We ran transition-state theory on HSE06-D3(BJ)//r2SCAN+rVV10 on the reaction AsH3 → AsH2* + H* (opening one of the surface's Si-O bonds) on dehydrated amorphous SiO2 with 1.4 free OH groups per nm² and strained, exposed Si atoms (1.45 nm² periodic slab, gas held at 10 Pa) (remark: r2SCAN+rVV10 missed its lab check on sticking probabilities; one patch of a glass that a learned potential made; the product can fall back, so it assumes a further step that takes 1 s; the slab has a lower form; with estimated vibrations) and found that its log10(r_net / s⁻¹) per site at 150 °C, competing reactions neglected is -10.0, its log10(r_net / s⁻¹) per site at 250 °C, competing reactions neglected is -8.0, its log10(r_net / s⁻¹) per site at 350 °C, competing reactions neglected is -6.9 and its log10(r_net / s⁻¹) per site at 450 °C, competing reactions neglected is -7.2.

We ran transition-state theory on r2SCAN+rVV10 on the reaction O-H* + HfCp(NMe2)3 → O-Hf(C5H5)(NMe2)2* + HNMe2 (HfCp(NMe2)3 = (cyclopentadienyl)tris(dimethylamido)hafnium) at a full inhibitor layer of pyrrole (bound by pyrrole + OH* → C4H4N* + H2O; 3.3 per nm²), less one molecule per cell, on amorphous HfO2 surface with an OH density of 6.7 nm⁻² (1.19 nm² periodic slab, gas held at 10 Pa) (remark: not checked against measurements; a spectator ligand has slipped on or left its metal; an unconfirmed saddle; one patch of a glass that a learned potential made; the separated products may be too high; with estimated vibrations) and found that its log10(r_net / s⁻¹) per site at 150 °C, competing reactions neglected is -6.0, its log10(r_net / s⁻¹) per site at 250 °C, competing reactions neglected is -5.6 and its log10(r_net / s⁻¹) per site at 350 °C, competing reactions neglected is -5.9.

We ran transition-state theory on HSE06-D3(BJ)//r2SCAN+rVV10 on the reaction [C3H4F3S]* + MoCl5 → Cl* + [C3H4F3S]MoCl4 at a full inhibitor layer of CF3C2H4SH (bound by CF3C2H4SH + NH2* → C3H4SF3* + NH3; 3.4 per nm²), less one molecule per cell, on non-crystalline Si3N4 with 4.3 surface NH2 and 4.3 surface NH per square nanometer (1.16 nm² periodic slab, gas held at 10 Pa) (remark: not checked against measurements; its edge-sharing tetrahedra may be unusually reactive; one patch of a glass that a learned potential made; the reference layer relaxed to a lower form; the slab has a lower form; with estimated vibrations) and found that its log10(r_net / s⁻¹) per site at 250 °C, competing reactions neglected is -2.4, its log10(r_net / s⁻¹) per site at 400 °C, competing reactions neglected is -2.2 and its log10(r_net / s⁻¹) per site at 550 °C, competing reactions neglected is -2.0.

We ran transition-state theory on rev-vdW-DF2//r2SCAN+rVV10 on the reaction RuO4 → RuO3* + O* at a full inhibitor layer of 1,2,4-triazole (bound by triazole → C2H2N3* + ½ H2; 5.4 per nm²), less one molecule per cell, on bare (111) face of copper (1.48 nm² periodic slab, gas held at 10 Pa) (remark: not checked against measurements; an unconfirmed saddle; the inhibitors move aside, over an unknown barrier; the product can fall back, so it assumes a further step that takes 1 s; with estimated vibrations) and found that its log10(r_net / s⁻¹) per site at 150 °C, competing reactions neglected is -8.8, its log10(r_net / s⁻¹) per site at 250 °C, competing reactions neglected is -7.0 and its log10(r_net / s⁻¹) per site at 350 °C, competing reactions neglected is -5.7.

We ran transition-state theory on optB88-vdW//r2SCAN+rVV10 on the reaction [CH3S]* + MoCl5 → Cl* + [CH3S]MoCl4* at a full inhibitor layer of methanethiol (bound by MeSH → CH3S* + ½ H2; 8.1 per nm²) on bare (110) face of tungsten (1.48 nm² periodic slab, gas held at 10 Pa) (remark: not checked against measurements; a lower path may exist; a product has no bond to the surface, and might desorb; each molecule is taken to wait as the bound ion; from a constrained structure, not a true saddle; the adsorbed precursor is ionized, so this holds only at about one per cell; with estimated vibrations) and found that its log10(r_net / s⁻¹) per site at 250 °C, competing reactions neglected is -17.9, its log10(r_net / s⁻¹) per site at 400 °C, competing reactions neglected is -11.3 and its log10(r_net / s⁻¹) per site at 550 °C, competing reactions neglected is -8.1.

We ran transition-state theory on rev-vdW-DF2//r2SCAN+rVV10 on the reaction Ta(NMe2)5 → C10H29N5Ta* + H* (by C-H scission; Ta(NMe2)5 = pentakis(dimethylamido)tantalum) at a full inhibitor layer of acetic acid (bound by AcOH → C2H3O2* + ½ H2; 7.6 per nm²) on bare (0001) face of ruthenium (1.57 nm² periodic slab, gas held at 10 Pa) (remark: not checked against measurements; from a constrained structure, not a true saddle; the final products' energy is unknown; the inhibitors move aside, over an unknown barrier; with estimated vibrations) and found that its log10(r_net / s⁻¹) per site at 150 °C, competing reactions neglected is -58.8, its log10(r_net / s⁻¹) per site at 250 °C, competing reactions neglected is -48.8 and its log10(r_net / s⁻¹) per site at 350 °C, competing reactions neglected is -41.9.

When the reaction SiMe2Cl2 → SiMe2Cl* + Cl* (SiMe2Cl2 = dichlorodimethylsilane) on amorphous Al2O3 surface with an OH density of 7.2 nm⁻² (1.11 nm² periodic slab, gas held at 10 Pa) is calculated with transition-state theory on optB88-vdW//r2SCAN+rVV10 (remark: r2SCAN+rVV10 missed its lab check on sticking probabilities; a lower path may exist; a product has no bond to the surface, and might desorb; one patch of a glass that a learned potential made; the product can fall back, so it assumes a further step that takes 1 s; the slab has a lower form; with estimated vibrations), the log10(r_net / s⁻¹) per site at 150 °C, competing reactions neglected is -4.4, the log10(r_net / s⁻¹) per site at 250 °C, competing reactions neglected is -3.7, the log10(r_net / s⁻¹) per site at 350 °C, competing reactions neglected is -3.3 and the log10(r_net / s⁻¹) per site at 450 °C, competing reactions neglected is -3.9.

When the reaction RuCpEt(CO)2 → Ru(C5H5)(CO)2* + Et* (RuCpEt(CO)2 = dicarbonyl(cyclopentadienyl)(ethyl)ruthenium) on bare Mo(110) (1.12 nm² cell, gas at 10 Pa) is calculated with transition-state theory on r2SCAN+rVV10 (remark: this method missed its lab check on sticking probabilities; with estimated vibrations), the log10(r_net / s⁻¹) per site at 150 °C, competing reactions neglected is 4.2, the log10(r_net / s⁻¹) per site at 250 °C, competing reactions neglected is 4.2, the log10(r_net / s⁻¹) per site at 350 °C, competing reactions neglected is 4.1 and the log10(r_net / s⁻¹) per site at 450 °C, competing reactions neglected is 4.1.

When the reaction Hacac → C5H8O2* (in which the surface's Si-Si bond parts; Hacac = acetylacetone (enol)) on Si(100)-(2×1), with one H on each dimer atom (1.18 nm² cell, gas at 10 Pa) is calculated with transition-state theory on optB88-vdW//r2SCAN+rVV10 (remark: r2SCAN+rVV10 missed its lab check on sticking probabilities; the product can fall back, so it assumes a further step that takes 1 s; with estimated vibrations), the log10(r_net / s⁻¹) per site at 150 °C, competing reactions neglected is -12.8, the log10(r_net / s⁻¹) per site at 250 °C, competing reactions neglected is -10.5, the log10(r_net / s⁻¹) per site at 350 °C, competing reactions neglected is -9.0 and the log10(r_net / s⁻¹) per site at 450 °C, competing reactions neglected is -8.8.